Computed values

r²SCAN+rVV10 run on otherwise clean InAs(110) surface, reaction C2H5* → H* + C2H4(g) (β-hydride elimination; the group's β H atom goes to a surface As atom that is three or more bonds from its site) at two bonded surface atoms (In-C2H5 and bare As), 1.57 nm² surface cell finished: H-As distance at the transition state (a bond that the reaction forms) = 1.60 Å, C-H distance at the transition state (a bond that the reaction breaks) = 1.88 Å, In-C distance at the transition state (a bond that the reaction breaks, shorter of two) = 2.33 Å, In-C distance at the transition state (a bond that the reaction breaks, longer of two) = 3.32 Å, lower bound on the transition state's imaginary frequency = 173 cm-1